First-principles data

polar orthorhombic (Pca21) ZrO2 with Tm on 6.25% of the cation sites and compensating vacancies on 1.56% of the O sites, stress-free, one quasi-random Zr30Tm2O63 cell, uniform polarization reversal through the tetragonal structure by r2SCAN (remark: not checked against measurements) → switching barrier 30.1 meV per formula unit, energy of the reversed state relative to the start, with the dopants left in place 11.0 meV per formula unit, spontaneous polarization (half the charge switched along c) 46.7 μC/cm²
(CH3)3CNH2 adsorbed on Ru(0001) precovered with 1.9 (Cp) per nm², 1.59 nm² cell by rev-vdW-DF2 (remark: this method missed its lab check on clean surfaces; the clean surface's cell may differ in width) → change in adsorption energy from the clean surface (positive if weaker) 0.37 eV
B1-phase AlN with Ga occupying 8.33% and La occupying 8.33% of cation sites, zero pressure, one Al40Ga4La4N48 SQS by r2SCAN+rVV10 → volume per cation site 18.65 Å³
SiH3CH3* → SiH2CH3* + H* over Si-terminated NiSi2(111) in the presence of 5.2 CH3 per nm², A = 1.15 nm² by harmonic transition-state theory on r2SCAN+rVV10//rev-vdW-DF2 (remark: the same calculation in rev-vdW-DF2 missed its lab check on clean surfaces' barriers) → log10 of the forward rate constant in s⁻¹ (200 °C) 3.6, log10 of the forward rate constant in s⁻¹ (300 °C) 4.9, log10 of the forward rate constant in s⁻¹ (400 °C) 5.9, log10 of the backward rate constant in s⁻¹ (300 °C, per site at unit coverages) 0.5, log10 of the reaction probability per collision from the gas (300 °C, if the layer doesn't block it) -7.7
single Mn atom adsorbed at a close-packed step of Rh(100) by r2SCAN+rVV10 (remark: this method missed its lab check on barriers; the program warned about an electronic state; the slab's magnetism may be an artefact) → hopping barrier on the upper terrace 0.652 eV, hopping barrier along the step's foot 0.466 eV, barrier for descending the step by a hop, from its upper edge 1.050 eV, Ehrlich-Schwoebel barrier by a hop (descent saddle less terrace saddle) 0.507 eV, barrier for descending the step by exchange, from its upper edge 1.239 eV, Ehrlich-Schwoebel barrier by exchange (descent saddle less terrace saddle) 0.696 eV
KTaO3 [Pm-3m], cleavage on the (100) plane, cubic perovskite structure, cut between atomic planes 2.00 Å apart, with K and O outermost on one side and Ta and O on the other by r2SCAN (remark: may depend on the slab's thickness) → rigid separation energy (rigidly separated, far apart) 3.964 J/m²
a rearranged form of α-cristobalite SiO2(101) with NH2, after adsorbing 0.6 HCl per nm², 1.63 nm² cell by rev-vdW-DF2//r2SCAN+rVV10 (remark: the surface is metastable, as it has a lower form) → shift of the vacuum level from the unmodified surface (against the potential deep in the slab) 0.99 eV
4H-silicon carbide, Tc substituting for Si, 4H polytype, charge +1, spin 1, on the quasi-cubic site of Si, about C3v symmetry, nucleus: Tc with 4 C at 1.97 to 1.99 Å, part of the defect and with the most spin by PBEsol on HSE06 geometries (remark: transition-metal guests' couplings missed their lab check; the orbital term is left out, and may be large) → isotropic ⁹⁹Tc hyperfine coupling a -141 MHz, axial ⁹⁹Tc hyperfine coupling b (A∥ = a + 2b) 8.89 MHz
amorphous mixed oxide of indium, gallium and zinc in the atomic proportions 1:1:2, O atom (bonded to 1 In, 1 Ga and 1 Zn; 2.88 Å from the defect) at an O vacancy (charge 0; the missing O was bonded to 1 Ga and 2 Zn; nearest metals Zn at 1.6 Å, Ga at 1.6 Å, Zn at 2.1 Å, Zn at 3.3 Å and Ga at 3.3 Å) by r2SCAN (remark: such values missed their lab check; a learned potential made the glass; includes a lasting rearrangement of the glass) → quadrupole coupling C_Q of ¹⁷O 4.15 MHz, field-gradient asymmetry η 0.63
Ti3SiC2 (titanium silicocarbide) [P63/mmc], vacancy-mediated Li diffusion, replacing silicon, with a silicon-site vacancy as its partner by RPBE on r2SCAN geometries (remark: not checked against measurements; activation energies built on it missed their lab check) → migration barrier (within the (001) plane) 0.84 eV, top of the highest hop in which the guest moves (above the lowest guest-vacancy pair) 0.84 eV
gaseous SnBr2I, name: dibromoiodotin by binary-encounter-Bethe (BEB) theory on Hartree-Fock orbitals with an ωB97M-V threshold (remark: this method missed its lab check) → peak total electron-impact ionization cross section 16.5 Å²
additional rhodium atom in the amorphous SrTiO3 matrix, +1 charge state, Fermi level at the middle of the gap, averaged over supercells using the most stable site in each by PBEsol on r2SCAN geometries (remark: not checked against measurements; a learned potential made the glass) → solution energy (against bulk Rh) 1.39 eV, solution energy (against a free Rh atom) -5.29 eV
third transition state in the aqueous cleavage of the Si-N bond of SiF2-NH in the ring SiF2NH(SiH2NH)3 (a cluster model of silicon nitride) by OH⁻, 3 further explicit waters, etchant at 1 mol/L, associative path; at this point: H transfer by ωB97M-V/SMD//B3LYP-D4 → Si-N Wiberg bond order (bond to the leaving group) 0.55, intrinsic atomic orbital charge on the central Si 1.87 e, intrinsic atomic orbital charge on the leaving N -1.03 e
Ni(acac)2 adsorbed on Ni/Si-terminated NiSi(111) precovered with 3.9 I per nm², 1.54 nm² cell, acac: acetylacetonate by r2SCAN+rVV10//rev-vdW-DF2 (remark: the same calculation in rev-vdW-DF2 missed its lab check on clean surfaces) → adsorption energy (negative if bound) -2.34 eV
bare (010) β-Ga2O3, C atom (in C4H10Al; bonded to 3 H and C; 2.2 Å above the adsorbate-free surface's top heavy atom) of reacted AlEt3 (split into C4H10Al (on Ga and O) and C2H5 (on Ga)), adsorbate coverage of 0.73 per nm² by PBEsol ΔSCF on r2SCAN+rVV10 geometries (remark: its lab check passed, but had no case like this; the surface is metastable, as it has a lower form; other products may be lower) → core-level C 1s binding energy (from the vacuum level of the adsorbate-free surface, calibrated to one measured line) 290.71 eV
As in place of one Al atom in the top plane of the Al-terminated NiAl(100) surface by RPBE on rescaled rev-vdW-DF2 geometries (remark: the same calculation in rev-vdW-DF2 missed its lab check on pure metals; the clean slab may be magnetic; metastable, as the impurity lies lower away from the site) → substitution energy (As taken from gaseous AsH3 minus 3/2 H2, Al returned to solid Al) -0.47 eV
monoclinic ZrO2 [P21/c], C on O's site next to Mg on Zr's site, in its lowest form at each charge by DD-r2SCAN (remark: not checked against measurements) → relaxation volume (charge +4, Fermi level at the valence band top) 9.5 Å³, relaxation volume (charge +4, Fermi level at the conduction band bottom) 10.7 Å³, slope of the formation energy with tensile biaxial strain in the (001) plane (charge +4, Fermi level at the valence band top) -62 meV/%, slope of the formation energy with tensile strain under uniaxial stress along [100] (charge +4, Fermi level at the valence band top) 57 meV/%
Si(100)-(2×1), with one H on each dimer atom, one impact of a neutral 50 eV Ar atom, incident at 75° from the normal, on a line that passes 1.98 Å from H 1.4 Å above the top and 1.01 Å from H 1.4 Å above the top, slab at 0 K by r2SCAN molecular dynamics (remark: not checked against measurements; a longer run might end differently; one trajectory, not a mean) → number of the slab's bonds left broken (between the atoms that remain, after relaxing) 2, number of new bonds in the slab (between the atoms that remain, after relaxing) 1
the reaction Sc(Me-amd)Cp2* → ScCp2* + Me-amd* on Al/Sc-terminated Al3Sc(111) precovered with 10.3 Sc per nm², 2.03 nm² cell, Me-amd: N,N'-dimethylacetamidinate by RPBE//rev-vdW-DF2 (remark: the barrier may be far too high, as the path may not begin at the reactant's lowest pose; it binds differently on the clean surface; the clean surface's value is doubtful) → energy of the transition state less that on the clean surface, both relative to the gas -1.16 eV
gaseous Sn(allyl)Cl3, name: (allyl)trichlorotin by binary-encounter-Bethe (BEB) theory on G0W0 levels//ωB97X-D3(BJ) (remark: not checked against measurements) → electron energy at the peak of the ionization cross section 68 eV
hydroxylated anatase TiO2(001), with 4.7 terminal OH per nm², reaction OH* + H2O2 → OOH* + H2O (surface group's replacement), 1.28 nm² cell by transition-state theory on RPBE//r2SCAN+rVV10 (remark: not checked against measurements; a higher saddle may lie on the way) → log10 of the rate constant of crossing the barrier in s⁻¹ (from the adsorbed state, 300 °C) 4.1, log10 of the rate constant of crossing the barrier in s⁻¹ (from the adsorbed state, 400 °C) 5.4
P on Si's site near the interface of HfO2 on Si(001), 3.1 Å into the Si from interface 1, the upper (001) face of Si against HfO2 by HSE06 (remark: one site in one model; one charge is only metastable; this method missed its lab check) → transition level above valence band of Si (+1/0) 1.14 eV, transition level above valence band of Si (0/-1) 1.51 eV
amorphous mixed oxide of indium, gallium and zinc in the atomic proportions 2:1:3, Zn atom (bonded to 3 O; to 4 O without the defect; 1.88 Å from the defect) at an O vacancy (charge 0; the missing O was bonded to 2 In, 1 Ga and 1 Zn; nearest metals In at 1.7 Å, Zn at 1.9 Å, Ga at 2.1 Å, In at 2.7 Å and Zn at 3.7 Å) by HSE06 on r2SCAN geometries (remark: such values missed their lab check; a learned potential made the glass) → quadrupole coupling C_Q of ⁶⁷Zn 21.1 MHz
zinc-blende ZnS(110), with one H2S for each top Zn, a third of them split into SH and H, band of the bend of SH bonded to Zn (one mode per cell) at the reacting site before the step S-H* + MoO2Cl2 → S-MoO2Cl* + HCl, 1.2 nm² cell by rev-vdW-DF2 (remark: not checked against measurements) → infrared intensity (per cell, field normal to the surface) 3.0 km/mol